| Formula | System | Theory | Remark | Common logarithm of the forward reaction rate coefficient (per second, from the adsorbed state) at 250 °C |
|---|---|---|---|---|
| AlN(0001), with NH2 on three in four of the top Al atoms and NH3 on the rest | reaction N-H* + Mo(cht)(CO)3 → N-Mo(CO)3(cht·H)* (Mo(cht)(CO)3 = tricarbonyl(cycloheptatriene)molybdenum), 1.00 nm² cell, gas at 10 Pa | transition-state theory on rev-vdW-DF2//r²SCAN+rVV10 | this method missed its lab check on sticking probabilities; the polar slab has an unscreened field; with estimated vibrations | -11.8 |